DFT results

Within r2SCAN+DMFT at 600 K, V4SrO10 (P-1) is found to have a minimum of the magnetic-ion character at the VBM and at the CBM (DMFT, 0 if gapless or if the gap is set by a wide band) of 44 %.